Ba₃As₁₄ [P2₁/c, No. 14], oxygen at the arsenic position, atomic position 4e: 0.39, 0.56, 0.82 by HSE (remark: further charges may be stable) -> trap level Et − Ev (+/-) 0.92 eV, trap depth Ec − Et (+/-) 0.84 eV
Ti₂Ni₂AlBi [I4̄2d, No. 122], bismuth vacancy by r2SCAN with HSE06 band edges -> number of unpaired electrons in the +1 charge state 0.00, number of unpaired electrons in the 0 charge state 1
zinc-blende GaAs [F-43m], B on Ga's site next to Ga on As's site by HSE (remark: B_Ga–Ga_As can rearrange into a lower defect) -> complex binding energy for Fermi level at the valence band maximum (energy released on pairing) 0.54 eV, complex binding energy for Fermi level in the middle of the gap (energy released on pairing) 0.46 eV, complex binding energy for neutral pair from neutral constituents (energy released on pairing) 0.55 eV
BiCuOTe (101) surface [P4/nmm, No. 129], top layer Bi, then CuO by r²SCAN -> surface relaxation Δz of the outer Bi atoms (relative to the slab center, outward positive) -0.27 Å